Calculated properties

cubic Y2O3, Ge replacing Y complexed with H at an interstitial site, charge +1, spin 1/2, on the Y site with 6 O at a mean 2.28 Å, about C1 symmetry, nucleus: O with 1 H at 0.98 Å and 3 Y at 2.25 to 2.38 Å, 3.07 Å from the atom with the most spin | DD-PBE0 on HSE06 geometries (remark: this charge is never the stable one) | isotropic ¹⁷O hyperfine constant A_iso -34.6 MHz | electron–nuclear dipolar coupling constant T for ¹⁷O (A∥ = A_iso + 2T) -11.0 MHz | eQV_zz/h at the ¹⁷O nucleus -7.35 MHz | spin density integrated over the atom's Voronoi cell 0.059 electrons
rutile TiO2, Pd replacing Ti, charge +2, spin 1, about Cs symmetry, nucleus: O with 3 Ti at 1.91 to 2.10 Å, 2.7 Å from the atom with the most spin | PBEsol on HSE06 geometries (remark: a lower, rearranged state exists) | isotropic ¹⁷O hyperfine constant A_iso -4.71 MHz | electron–nuclear dipolar coupling constant T for ¹⁷O (A∥ = A_iso + 2T) 3.27 MHz | eQV_zz/h at the ¹⁷O nucleus -1.51 MHz | spin density integrated over the atom's Voronoi cell 0.079 electrons
corundum (Al2O3), Hf replacing Al complexed with an Al vacancy defect, charge +2, spin 2, about C1 symmetry, nucleus: O with 3 Al at 1.89 to 1.96 Å, 3.22 Å from the atom with the most spin | r2SCAN on HSE06 geometries (remark: the ground state is unsure; in a test radical the isotropic part was over 25% off the all-electron value) | isotropic ¹⁷O hyperfine constant A_iso -24.0 MHz | electron–nuclear dipolar coupling constant T for ¹⁷O (A∥ = A_iso + 2T) -28.7 MHz
rutile SnO2 in P4_2/mnm, Ga replacing Sn complexed with H at an interstitial site, charge +1, spin 1/2, about C1 symmetry, nucleus: O with 2 Sn at 2.18 Å, 1 Ga at 2.25 Å and 1 H at 2.45 Å, with the most spin | HSE06 | isotropic ¹⁷O hyperfine constant A_iso -51.5 MHz | electron–nuclear dipolar coupling constant T for ¹⁷O (A∥ = A_iso + 2T) -133 MHz | eQV_zz/h at the ¹⁷O nucleus -13.8 MHz | EFG asymmetry (Vxx − Vyy)/Vzz 0.19 | spin density integrated over the atom's Voronoi cell 0.910 electrons | spin-up minus spin-down s occupation in the atom's PAW sphere 0.013 electrons
tetragonal TiSrO3 in I4/mcm, Os replacing Ti, charge -1, spin 1/2, about C4h symmetry, nucleus: O with 1 Ti at 1.90 Å, 1 Os at 1.99 Å and 2 Sr at 2.70 Å, 1.99 Å from the atom with the most spin, mean of 4 alike | r2SCAN on HSE06 geometries (remark: some of the distortion may be the host's own; in a test radical the isotropic part was over 25% off the all-electron value) | isotropic ¹⁷O hyperfine constant A_iso -6.53 MHz | electron–nuclear dipolar coupling constant T for ¹⁷O (A∥ = A_iso + 2T) -7.11 MHz
hexagonal La2O3 in P-3m1, N on O's site next to Sr on La's site, charge +3, spin 1/2, on the O site with 4 La at a mean 2.39 Å, about C1 symmetry, nucleus: O with 1 N at 1.35 Å, 1 Sr at 2.45 Å and 3 La at 2.52 to 3.26 Å, 1.35 Å from the atom with the most spin, mean of 2 alike | DD-PBE0 on HSE06 geometries | isotropic ¹⁷O hyperfine constant A_iso -20.3 MHz | electron–nuclear dipolar coupling constant T for ¹⁷O (A∥ = A_iso + 2T) -34.2 MHz | eQV_zz/h at the ¹⁷O nucleus -12.3 MHz | spin density integrated over the atom's Voronoi cell 0.188 electrons
HfO2 in Pca2_1, La replacing Hf complexed with Si replacing Hf, charge 0, spin 1/2, about C1 symmetry, nucleus: O with 1 Si at 1.70 Å, 1 Hf at 2.23 Å and 1 La at 2.59 Å, 2.09 Å from the atom with the most spin | r2SCAN on HSE06 geometries (remark: a lower, rearranged state exists; the electron may be partly the host's own; in a test radical the isotropic part was over 25% off the all-electron value) | isotropic ¹⁷O hyperfine constant A_iso -91.2 MHz | electron–nuclear dipolar coupling constant T for ¹⁷O (A∥ = A_iso + 2T) -51.8 MHz
rutile GeO2, As replacing Ge complexed with As replacing Ge, charge +1, spin 1/2, about C2v symmetry, nucleus: O with 2 As at 1.81 to 2.01 Å and 1 Ge at 1.95 Å, 2.01 Å from the atom with the most spin, mean of 2 alike | PBEsol on HSE06 geometries (remark: this charge is never the stable one) | isotropic ¹⁷O hyperfine constant A_iso -103 MHz | electron–nuclear dipolar coupling constant T for ¹⁷O (A∥ = A_iso + 2T) -11.4 MHz | eQV_zz/h at the ¹⁷O nucleus 8.88 MHz | spin density integrated over the atom's Voronoi cell 0.077 electrons
monoclinic ZrO2, Ge replacing Zr complexed with Si replacing Zr, charge -1, spin 1/2, about C1 symmetry, nucleus: O with 1 Ge at 1.87 Å and 2 Zr at 2.09 to 2.13 Å, 1.87 Å from the atom with the most spin | DD-PBE0 on HSE06 geometries (remark: this charge is never the stable one) | isotropic ¹⁷O hyperfine constant A_iso -18.3 MHz | electron–nuclear dipolar coupling constant T for ¹⁷O (A∥ = A_iso + 2T) -9.84 MHz | eQV_zz/h at the ¹⁷O nucleus -2.87 MHz | spin density integrated over the atom's Voronoi cell 0.057 electrons
beta-Ga2O3 in C2/m, Sn on Ga's site next to a vacancy of Ga, charge 0, spin 1, on the Ga site with 4 O at a mean 1.84 Å and the Ga site with 4 O at a mean 1.84 Å, about C2h symmetry, nucleus: O with 4 Ga at 1.88 to 2.10 Å, 2.77 Å from the atom with the most spin, mean of 4 alike | PBEsol on HSE06 geometries | isotropic ¹⁷O hyperfine constant A_iso -0.75 MHz | electron–nuclear dipolar coupling constant T for ¹⁷O (A∥ = A_iso + 2T) -3.67 MHz | eQV_zz/h at the ¹⁷O nucleus -2.14 MHz | spin density integrated over the atom's Voronoi cell 0.042 electrons
ZrHfO4 in Pc, Mg replacing Hf complexed with an O vacancy defect, polar orthorhombic phase, Hf and Zr in alternate (001) planes, charge -1, spin 1/2, on the O site with 2 Hf and 1 Zr at a mean 2.11 Å, about C1 symmetry, nucleus: O with 2 Hf at 2.12 to 2.24 Å and 2 Zr at 2.15 to 2.23 Å, 2.23 Å from the atom with the most spin | HSE06 | isotropic ¹⁷O hyperfine constant A_iso -11.2 MHz | electron–nuclear dipolar coupling constant T for ¹⁷O (A∥ = A_iso + 2T) -1.24 MHz | eQV_zz/h at the ¹⁷O nucleus -1.32 MHz | EFG asymmetry (Vxx − Vyy)/Vzz 0.16 | spin density integrated over the atom's Voronoi cell 0.010 electrons | spin-up minus spin-down s occupation in the atom's PAW sphere 0.001 electrons
MgO, F replacing O complexed with a Mg vacancy defect, charge +2, spin 3/2, about C2v symmetry, nucleus: O with 5 Mg at 2.13 to 2.25 Å, 2.96 Å from the atom with the most spin | HSE06 (remark: HSE06, which gave the structure, may spread the hole too far) | isotropic ¹⁷O hyperfine constant A_iso -15.1 MHz | electron–nuclear dipolar coupling constant T for ¹⁷O (A∥ = A_iso + 2T) -36.8 MHz | eQV_zz/h at the ¹⁷O nucleus -13.9 MHz | EFG asymmetry (Vxx − Vyy)/Vzz 0.05 | spin density integrated over the atom's Voronoi cell 0.754 electrons | spin-up minus spin-down s occupation in the atom's PAW sphere 0.011 electrons
zircon-type HfSiO4, B replacing Si complexed with B replacing Si, charge -1, spin 1/2, about C1 symmetry, nucleus: O with 1 B at 1.63 Å and 2 Hf at 2.31 to 2.32 Å, with the most spin | r2SCAN on HSE06 geometries (remark: this charge is never the stable one; in a test radical the isotropic part was over 25% off the all-electron value) | isotropic ¹⁷O hyperfine constant A_iso -91.9 MHz | electron–nuclear dipolar coupling constant T for ¹⁷O (A∥ = A_iso + 2T) -110 MHz
zircon (ZrSiO4), N replacing O complexed with Y replacing Zr, charge 0, spin 1, about Cs symmetry, nucleus: O with 1 Si at 1.58 Å, 1 Zr at 2.16 Å and 1 Y at 2.38 Å, 2.61 Å from the atom with the most spin | DD-PBE0 on HSE06 geometries | isotropic ¹⁷O hyperfine constant A_iso -3.00 MHz | electron–nuclear dipolar coupling constant T for ¹⁷O (A∥ = A_iso + 2T) -2.85 MHz | eQV_zz/h at the ¹⁷O nucleus -3.03 MHz | spin density integrated over the atom's Voronoi cell 0.043 electrons
α-quartz SiO2 in P3_221, S replacing O complexed with F at an interstitial site, charge 0, spin 1/2, about C1 symmetry, nucleus: O with 2 Si at 1.61 to 1.62 Å, 2.89 Å from the atom with the most spin | PBEsol on HSE06 geometries | isotropic ¹⁷O hyperfine constant A_iso -7.82 MHz | electron–nuclear dipolar coupling constant T for ¹⁷O (A∥ = A_iso + 2T) -6.97 MHz | eQV_zz/h at the ¹⁷O nucleus -4.62 MHz | spin density integrated over the atom's Voronoi cell 0.044 electrons
bixbyite In2O3 in Ia-3, Mg replacing In complexed with Zn replacing In, charge -1, spin 1/2, on the In site with 6 O at a mean 2.18 Å and the In site with 6 O at a mean 2.19 Å, about C1 symmetry, nucleus: O with 1 Zn at 2.10 Å, 1 Mg at 2.12 Å and 2 In at 2.14 to 2.20 Å, 2.87 Å from the atom with the most spin | r2SCAN on HSE06 geometries (remark: this charge is never the stable one; in a test radical the isotropic part was over 25% off the all-electron value) | isotropic ¹⁷O hyperfine constant A_iso -8.42 MHz | electron–nuclear dipolar coupling constant T for ¹⁷O (A∥ = A_iso + 2T) -8.90 MHz